Computed values

amorphous In-Ga oxide (In:Ga = 3:1), O atom (of a hydroxyl; neighbours In at 2.19 Å (which has 5 O), In at 2.21 Å (6 O); H at 0.972 Å; 0.97 Å from the defect) at interstitial H (charge +1; as a hydroxyl; nearest metals In at 2.4 Å, In at 2.6 Å, Ga at 2.8 Å, In at 2.8 Å and In at 3.0 Å), 1 eV broadening, energy scale calibrated to ZnO's measured peak; r2SCAN with a full core hole (remark: such values missed their lab check; a learned potential made the glass; includes a lasting rearrangement of the glass); photon energy at which the O K-edge absorption cross section first reaches 0.25 Mb 533.10 eV; O K-edge XAS intensity-weighted average energy (IWAE, 528–548 eV) 539.07 eV; energy of the 1st of 2 peaks in the oxygen K-edge X-ray absorption spectrum 535.4 eV; energy position of oxygen K-edge XANES peak 2 of 2 538.2 eV
the gas-phase dissociative ionization e⁻ + BMe2(hfac) → BMe(hfac) + CH3⁺ + 2 e⁻, hfac: hexafluoroacetylacetonato; B2GP-PLYP-D3(BJ)//ωB97X-D3(BJ) (remark: not checked against measurements); thermochemical threshold Eth(0 K) 11.46 eV
aqueous conversion of [Pd(C3H2O4)2]²⁻ (square planar, singlet, ligand bound by 4 carboxyl O) to [Pd(C3H2O4)2(H2O)]²⁻ (square planar, singlet, ligand bound by 3 carboxyl O), balanced by liquid water; ligand, in any protonation state: malonate; ωB97M-V/SMD//B3LYP-D4 with no outer waters (remark: not checked against measurements); Gibbs energy change under standard-state conditions at 25 °C 34.0 kJ/mol
the reaction RhF6* → RhF5* + F* on Rh(111) precovered with 9.9 F per nm², 1.01 nm² cell; RPBE//rev-vdW-DF2 (remark: it binds differently on the clean surface); ETS(covered) − ETS(clean), both relative to the gas phase 2.83 eV
gas-phase ligand exchange between WH2Cl4 and AlH3 to form WH3Cl3 and AlH2Cl; ωB97M-V//ωB97X-D3(BJ) (remark: not checked against measurements); enthalpy of reaction at 298 K -131.3 kJ/mol; ΔrG(100 °C, 1 bar) -135.6 kJ/mol; ΔrG(200 °C, 1 bar) -136.8 kJ/mol; ΔrG(300 °C, 1 bar) -137.9 kJ/mol; ΔrG(400 °C, 1 bar) -139.1 kJ/mol
SiH2(GeH3)-GeH3 + H2O2 reaction in water (Si–Ge bond oxidation, cluster model of SiGe), 2 additional explicit water molecules, 1 M etchant, stepwise oxidation; PBE0-D3(BJ)/SMD//B3LYP-D4 (remark: this method missed its lab check; ωB97M-V's barriers for Ge and SiGe are far above those from measured etch rates); Gibbs free energy barrier at 25 °C (largest rise from the reactants or any preceding minimum) 116.3 kJ/mol; per-bond log10 TST rate (rate in s⁻¹) for 1 M etchant at T = 25 °C -7.6
enol-form Hacac on the clean Ru(10-10) surface, molecularly adsorbed at 1.09 per nm²; vdW-DF2 (remark: the same calculation in r2SCAN+rVV10 missed its lab check); adsorption energy E_ads (negative = exothermic) -0.82 eV
amorphous In-Ga oxide (In:Ga = 1:1), O atom (bonded to 3 In and 1 Ga; to 2 In and 1 Ga without the defect; 3.77 Å from the defect) at an O vacancy holding one H (charge +1; as H on metal; the missing O was bonded to 3 In and 1 Ga; nearest metals In at 2.0 Å, In at 2.1 Å, Ga at 2.4 Å, In at 2.6 Å and In at 3.8 Å); HSE06 on r2SCAN geometries (remark: such values missed their lab check; a learned potential made the glass); ¹⁷O quadrupolar coupling constant C_Q -3.12 MHz
bare monoclinic ZrO2(-111), C atom (bonded to 3 H and N; C-N 1.43 Å) of intact adsorbed Ta(NMe2)5, coverage 0.75 per nm²; PBEsol ΔSCF on r2SCAN+rVV10 geometries (remark: its lab check passed, but had no case like this; partly dissociated, with a bond stretched by over 18%); C 1s binding energy (referenced to the vacuum level of the adsorbate-free surface, calibrated to one measured line) 290.67 eV
alpha-Al2O3, Pt_Al defect, charge -1, spin 1, about C3 symmetry, nucleus: Al with 6 O at 1.89 to 1.95 Å, 2.71 Å from the atom with the most spin; PBEsol on HSE06 geometries; quadrupole coupling constant CQ(²⁷Al) 2.16 MHz; Voronoi spin population of the atom -0.003 electrons
Si(100)-(2×1), with one OH and one H on each dimer, and every OH on the same side of the row, reaction O-H* + O-Ti(NMe2)3* → (O)2Ti(NMe2)2* + HNMe2 (later ligand exchange; following O-H* + Ti(NMe2)4 → O-Ti(NMe2)3* + HNMe2; the grafted Ti is bonded to one O of the surface), 1.18 nm² cell; HSE06-D3(BJ)//r2SCAN+rVV10 (remark: its k-points omit Γ, so the gap may be too wide; may be largely strain); computed thin-slab band gap with surface states for the product surface after any gaseous product has desorbed 1.98 eV; top of the slab's occupied states referenced to vacuum after the step once any gaseous product has left -4.78 eV; lowest unoccupied energy level of the product slab with respect to vacuum, without any gaseous by-product -2.80 eV
rutile SnO2 (#136), Hf_Sn defect, uncharged; PBEsol (partly with r2SCAN force constants) + T-matrix (remark: not checked against measurements); lowest resonance frequency of phonon scattering from scattering phase shifts, sharp and broad resonances alike 2.3 THz
anatase TiO2 (I41/amd), N on O's site, net spin 1 μB at charge +6 and 0 μB at charge +5, in a metastable form at charge +6; DD-r2SCAN (remark: it has rearranged away from the named sites; one charge is never the lowest (negative U); an unsure charge correction); offset ΔQ of the potential energy curve minima for charge states +6 and +5 2.28 amu^½ Å; max. atomic displacement, +6/+5 0.18 Å
ZB InP, P_In-Sn_In complex, lowest-energy configuration for each charge state; HSE06 (remark: the pair may not be bound); change in defect formation energy at -1.5% volumetric strain under hydrostatic deformation, charge state +3, Fermi level at the VBM -57 meV; change in defect formation energy at +1.5% volumetric strain under hydrostatic deformation, charge state +3, Fermi level at the VBM 53 meV; formation energy relative to the unstrained crystal at -2% biaxial strain in the (001) plane, most stable orientation, defect charge +3, Fermi energy at the valence band edge 129 meV; formation energy relative to the unstrained crystal at +2% biaxial strain in the (001) plane, most stable orientation, defect charge +3, Fermi energy at the valence band edge 430 meV; change in defect formation energy at -1% strain under uniaxial stress along [110] for charge state +3, most favorable orientation, Fermi level at the VBM 131 meV; change in defect formation energy at +1% strain under uniaxial stress along [110] for charge state +3, most favorable orientation, Fermi level at the VBM 111 meV
aqueous [Ge(C9H6NO)(OH)5]²⁻, octahedral, singlet, ligand bound by 1 phenolic O; ligand, in any protonation state: 8-hydroxyquinolinate; B3LYP-D4/C-PCM with no outer waters; O–H bond length for the most positively charged H 0.967 Å; zero-point energy 515.7 kJ/mol; coordination number of Ge 6
O_i near the a-ZrO2/a-Al2O3 interface, inside the amorphous Al2O3 film, 0.9 Å off interface 1, +2 state bonded to 2 aluminum and 1 zirconium, -2 state bonded to 3 aluminum; HSE06 (remark: one site in one model; a metastable level; not converged with the cell's size; its depth differs with its charge; this method missed its lab check); trap energy ET − EV for the -1/-2 transition, with respect to the a-ZrO2 valence band 1.34 eV; EC − Et (-1/-2, a-ZrO2) 3.72 eV; trap energy ET − EV for the -1/-2 transition, with respect to the a-Al2O3 valence band 1.36 eV; EC − Et (-1/-2, a-Al2O3) 4.08 eV
a single B adatom on bare TiC(100); RPBE (remark: the same calculation in r2SCAN+rVV10 missed its lab check on barriers); ΔE_hop, easy direction 1.496 eV
Ir (#225), randomly placed Ti atoms on Ir sites, 12.0 for every 100 atomic sites of the perfect crystal; PBEsol; density of states at the Fermi level 0.83 states/(eV atom)
SiH2Cl2(ads) → SiH2Cl(ads) + Cl(ads) on Si-terminated tetragonal WSi2(112), CH3-precovered at 4.8 nm⁻², 1.24 nm² of surface per periodic cell; harmonic transition-state theory on RPBE//rev-vdW-DF2 (remark: the barrier may be too high, as the path starts above the reactants' lowest state; the layer rearranges into a higher form than its reference, and a lower one may exist; the reactant is unbound in this method, so this means little); log10 of the forward rate constant in s⁻¹ at 200 °C -13.7; log10 of the forward rate constant in s⁻¹ at 300 °C -9.2; log10 of the forward rate constant in s⁻¹ at 400 °C -6.1
amorphous gallium zinc oxide with an atomic Ga:Zn ratio of 1:5, Zn atom (bonded to 4 O; 3.49 Å from the defect) at an O vacancy holding two H (charge 0; as two H on metals; the missing O was bonded to 1 Ga and 3 Zn; nearest metals Zn at 1.6 Å, Ga at 2.0 Å, Zn at 2.2 Å, Zn at 2.3 Å and Ga at 3.3 Å); LAK on r2SCAN geometries (remark: such values missed their lab check; a learned potential made the glass); ⁶⁷Zn quadrupole coupling constant (C_Q) 21.3 MHz
GaN(10-10), with one NH2 on each top Ga and one H on each top N, reaction N-H* + Ga(NMe2)3 → N-Ga(NMe2)2* + HNMe2 (first ligand exchange), 0.99 nm² cell; r2SCAN+rVV10; r(Ga-N), bond formed, in the product geometry 1.90 Å
C-substituted InAlP2 (P-4m2, 6.25% of Al atoms replaced, dopant density 6.8×10²⁰ cm⁻³), chemically ordered alloy, neutral supercell dopants, host r2SCAN lattice constants, m site symmetry, SOC neglected; TASK on r2SCAN geometries (remark: not checked against measurements; another form is close in energy, and other methods may prefer it); computed band center of the minority-spin C p states within the gap relative to E_VBM 1.57 eV; computed bottom of the minority-spin C p level in the gap above the valence band edge 1.51 eV; computed upper edge of the minority-spin carbon p level in the band gap above the valence-band maximum 1.64 eV; occupation of the in-gap C p level in the minority-spin channel 0.0 %; minority-spin C p gap-level weight on C 35 %
clean ZrN(100) surface after uptake of 28.6 O atoms/nm², removal of one surface atom as Zr(g), simulation cell with a 0.84 nm² cross-section parallel to the surface; rev-vdW-DF2//r2SCAN+rVV10 (remark: not checked against measurements; a rebuilt layer, which a real surface needn't reach; an upper bound; the slab may be too thin); removal energy at the easiest site found, with any ligands taken from the surface 14.68 eV
monoclinic HfO2(-111) fluorinated to 18.3 F atoms/nm², F atom (bonded to Si, and to Hf of the surface) of intact adsorbed SiF4, adsorption density 0.76 nm⁻²; HSE06 ΔSCF on r2SCAN+rVV10 geometries (remark: its lab check passed, but had no case like this; the surface is metastable, as it has a lower form); F 1s binding energy (referenced to the vacuum level of the adsorbate-free surface, calibrated to one measured line) 694.37 eV
4H-SiC, Si_C-F_i complex, k-type C site, M = 1 μB (q = +2), M = 0 μB (q = +1), metastable structure at q = +2; r²SCAN (remark: one charge is never the lowest (negative U); one charge would lose its carrier to a band; this method missed its lab check); (+/2+) defect level above the top of the valence band -0.14 eV; (+/2+) defect level below the bottom of the conduction band 2.75 eV
gaseous NiH(iPr-amd)⁺, quartet, cation of: (N,N'-diisopropylacetamidinato)hydridonickel; B2GP-PLYP-D3(BJ)//ωB97X-D3(BJ) (remark: the doublet is spin-contaminated, so the true gap may differ much; a ground state's spin is unsure); electronic spin-state splitting E_doublet − E_quartet 0.29 eV
reaction Al(dmap)I* → AlI* + dmap* on Al/Cu-terminated θ-CuAl2(101), dmap: 1-dimethylamino-2-propoxide; rev-vdW-DF2 (remark: this method puts whole depositions too far uphill); energy change of the surface reaction, each species adsorbed on its own 0.55 eV
clean GaAs(110), reaction GaCl3(g) → GaCl2* + Cl* (dissociative adsorption; GaCl2 goes to the As atom and Cl to the Ga atom) at two bonded surface atoms (bare Ga and bare As), 1.35 nm² cell; HSE06-D3(BJ)//r2SCAN+rVV10 (remark: not checked against measurements); pre-reaction adsorption energy, negative when bound -2.49 eV; reaction energy with the separated reactants as the zero of energy, to the product -2.03 eV
polar orthorhombic (Pca21) Hf0.5Zr0.5O2 with Ba on 3.12% of the cation sites and compensating vacancies on 1.56% of the O sites, on a (001) polar-phase template at +1% epitaxial strain, in its own energetically favored orientation, one Zr16Hf15BaO63 quasirandom configuration; r2SCAN+rVV10 (remark: not checked against measurements); energy above the polar Pca2_1 film -5.7 meV per formula unit
amorphous SiBCN network in which 8% of the atoms are hydrogen (simulation cell Si28B24N54C8H10), reaction B-C + CH3OH → B-OCH3 + H-C of one molecule with one B-C bond, at one 1.53 Å bond picked for a low transition state, with the attacked B bonded to 2 N and 1 C, and the leaving C to 2 B and 2 Si at angles of 86°, 113° and 129° to the bond, before the molecule comes; r2SCAN+rVV10 (remark: the glass is a bond-switching model); QTAIM charge of the attacked B center 2.16 e; QTAIM charge of the leaving C atom -2.67 e
corundum-type Ga2O3, Ba_Ga defect; HSE06 (remark: this charge state isn't settled); minimum Ba–O interatomic distance in charge state -1 2.28 Å; displacement of Ba from the lattice site in charge state -1 0.56 Å
decomposition of chemisorbed or physisorbed CH3CHCH2 to surface-bound CH3CHCH and H on Al/Ru-terminated RuAl(110); rev-vdW-DF2; stretched C-H bond length in the TS geometry (bond breaking) 1.57 Å; absolute value of the transition-state imaginary frequency, frozen slab 771 cm-1; q_Bader(ads) at the TS -0.58 e; zero-point energy correction to the forward activation energy -0.13 eV